Computed values

We ran PBEsol on LaGa3Al4O12 (Cm) (remark: doubtful: the cell and its end members may not have kept one structure) and found that its ΔE_mix vs. P21/m LaAlO3 and P21/m GaAlO3 is 79.58 meV/atom.
When LaGaAl2O6 (P-1, #2) is calculated with r2SCAN (remark: doubtful: the cell and its end members may not have kept one structure), the ΔE_mix vs. P21/m LaAlO3 and P21/m GaAlO3 is 13.55 meV/atom.